DFT-r2SCAN gives Si2GeP4 in Imma a density of 3.381 g/cm³, a mean distance to the nearest neighbour of 2.324 Å, a lattice constant a of 6.975 Å, a lattice constant b of 7.113 Å, a lattice constant c of 10.01 Å and a mean distance from Ge to its 4 nearest neighbours of 2.450 Å.
DFT-HSE06 gives Y3InO6 in R3 a volume of 14 Å³ per atom.
r2SCAN+SOC gives BaRh3B2 in P6/mmm (under biaxial strain of -1% in the (0001) plane) a density of states within about 0.2 eV of the Fermi level of 0.312 states/eV per atom, an energy relative to the unstrained cell of 3.558 meV/atom and a mean in-plane stress, positive in tension of -4.084 GPa.
DFT-HSE06 gives BaPdSiGe2 in Fmm2 a theoretical band gap of 0.0 eV.
DFT-PBEsol predicts that CoAl4As4Se in R3m has a theoretical band gap of 0.0 eV.
DFT-PBEsol predicts that RuWO5 in Amm2 has a density of states within about 0.2 eV of the Fermi level of 0.243 states/eV per atom, a shear modulus (Hill average) of 93.43 GPa, a Young's modulus (Hill average) of 245.4 GPa, a Poisson's ratio (Hill average) of 0.313, a longitudinal speed of sound in a polycrystal of 7.116 km/s and a transverse speed of sound in a polycrystal of 3.711 km/s.
rVV10 predicts that SnPt2S4Se2 in P3m1 has an elastic constant C33 of 34.97 GPa, an elastic constant C44 of 15.61 GPa and a Poisson's ratio (Hill average) of 0.260.
DFT-r2SCAN gives Sc3InN4 in Cmmm a lattice constant a of 6.388 Å, a lattice constant b of 9.110 Å, a lattice constant c of 3.216 Å, a density of 5.425 g/cm³ and a mean distance to the nearest neighbour of 2.245 Å.
DFT (LDA) predicts that YHfRu2 in P4/mmm has a density of states within about 0.4 eV of the Fermi level of 0.530 states/eV per atom.
DFT-PBEsol predicts that AgF3 in P6_322 (cell parameters taken from CuF3) has a lowest optical phonon at the zone centre (negative if imaginary) of 84.66 cm⁻¹.
OFR2 gives LiZrNO in Pmmn a volume of 11 Å³ per atom.
r2SCAN+rVV10 gives PtMnTe4 in P2/m (remark: not the ground state) a lowest optical phonon at the zone centre (negative if imaginary) of 69.35 cm⁻¹.
optB86b-vdW predicts that MgTi2Sn in P4/mmm has a formation energy of -0.2 eV per atom.
DFT-r2SCAN gives Hg6SSe2Te3 in P3m1 a volume of 32 Å³ per atom.
DFT-PBEsol gives CaSnSe2 in R-3m (cell parameters taken from SrSnSe2) a theoretical smallest direct gap of 0.898 eV.
DFT-PBEsol predicts that BeCdHg2Te4 in P-42m has an elastic constant C13 of 38.15 GPa, an elastic constant C33 of 59.21 GPa, an elastic constant C44 of 24.58 GPa, a Poisson's ratio (Hill average) of 0.328, a longitudinal speed of sound in a polycrystal of 3.159 km/s and a transverse speed of sound in a polycrystal of 1.599 km/s.